Simulation summary

[GGA-PBE] Fe6GeSi (space group P4/mmm, tetragonal): enthalpy of formation = -0.17 eV per atom
[GFN1-xTB (tight binding)] WS3 (space group P6/mmm, hexagonal): density of states within about 0.4 eV of the Fermi energy = 0.304 states/eV per atom